| Crystal | Theory | Remark | Result |
|---|---|---|---|
| Al(CH3)2Cl_ads → Al(CH3)2_ads + Cl_ads on aluminum-terminated Al3Ti(110) | harmonic transition-state theory on optB88-vdW//rev-vdW-DF2 | the same calculation in rev-vdW-DF2 missed its lab check on barriers; an adsorbate has partly split; only an estimate, as no saddle converged | log10 k_fwd (s⁻¹) at 200 °C 12.8; log10 k_fwd (s⁻¹) at 300 °C 12.7; log10 k_fwd (s⁻¹) at 400 °C 12.7 |
| ligand-loss step Sc(cyclo[CCHCHCHCH])(ad) → cyclo[CCHCHCHCH](ad) + Sc(ad) on the Al/Sc-terminated (111) facet of Al3Sc | harmonic transition-state theory on r2SCAN+rVV10//rev-vdW-DF2 | the same calculation in rev-vdW-DF2 missed its lab check on barriers; the saddle has no imaginary mode on a rigid slab; the program warned about an electronic state; a much lower path may exist; DFT didn't follow the whole path | log10 k_fwd (s⁻¹) at 200 °C -8.7; log10 k_fwd (s⁻¹) at 300 °C -4.9; log10 k_fwd (s⁻¹) at 400 °C -2.3; lg(k_rev/s⁻¹) at 300 °C, site-normalised, unit coverages 6.8 |
| reaction cyclo[C(C(C)(CH))CHCHCCHCH]* → CHCHC(C(C)(CH))CHCHC* on Ru(10-11) | harmonic transition-state theory on r2SCAN+rVV10//rev-vdW-DF2 | the same calculation in rev-vdW-DF2 missed its lab check on barriers | log10 k_fwd (s⁻¹) at 200 °C 2.4; log10 k_fwd (s⁻¹) at 300 °C 4.3; log10 k_fwd (s⁻¹) at 400 °C 5.7; base-10 logarithm of the reverse reaction rate constant in s⁻¹ at 300 °C -0.6 |
| BCl(a) → B(a) + Cl(a) dissociation step on the Mo(111) facet | harmonic transition-state theory on rev-vdW-DF2 | this method missed its lab check on barriers; the saddle has no imaginary mode on a rigid slab; the saddle is mainly another motion than the bond's breaking | log10 k_fwd (s⁻¹) at 200 °C 12.3; log10 k_fwd (s⁻¹) at 300 °C 12.4; log10 k_fwd (s⁻¹) at 400 °C 12.4; lg(k_rev/s⁻¹) at 300 °C, site-normalised, unit coverages 4.7 |
| CH2OH* -> CHOH* + H* on RhSi(011) with the MnP structure, Si-terminated, in the b < a < c setting | harmonic transition-state theory on rev-vdW-DF2 | this method missed its lab check on barriers | log10 k_fwd (s⁻¹) at 200 °C 5.4; log10 k_fwd (s⁻¹) at 300 °C 6.7; log10 k_fwd (s⁻¹) at 400 °C 7.6; lg(k_rev/s⁻¹) at 300 °C, site-normalised, unit coverages 9.8 |
| TiCl4(ads) + AlH3(ads) → AlH3Cl(ads) + TiCl3(ads) on Al-terminated γ-TiAl(110) | harmonic transition-state theory on rev-vdW-DF2 | this method missed its lab check on barriers | log10 of the forward rate constant in site⁻¹ s⁻¹ at 200 °C and unit coverages 7.8; log10 of the forward rate constant in site⁻¹ s⁻¹ at 300 °C and unit coverages 8.6; log10 of the forward rate constant in site⁻¹ s⁻¹ at 400 °C and unit coverages 9.2 |
| scission of surface-bound Al(C2H5)3 into surface-bound Al(C2H5)2 and C2H5 on the Al termination of θ-CuAl2(001) | harmonic transition-state theory on rev-vdW-DF2 | this method missed its lab check on barriers; the saddle has no imaginary mode on a rigid slab | log10 k_fwd (s⁻¹) at 200 °C 9.9; log10 k_fwd (s⁻¹) at 300 °C 10.2; log10 k_fwd (s⁻¹) at 400 °C 10.4; lg(k_rev/s⁻¹) at 300 °C, site-normalised, unit coverages 8.7; log10 of the reactive sticking coefficient at 300 °C 0.0 |
| CH3CH(CH3)NC(CH3)NC(CH3)2O* → CH3CH(CH3)NC(CH3)NC(CH3)CH3* + O* on Cu(111) | harmonic transition-state theory on rev-vdW-DF2 | this method missed its lab check on barriers | log10 k_fwd (s⁻¹) at 200 °C 3.9; log10 k_fwd (s⁻¹) at 300 °C 5.6; log10 k_fwd (s⁻¹) at 400 °C 6.7; lg(k_rev/s⁻¹) at 300 °C, site-normalised, unit coverages 12.8 |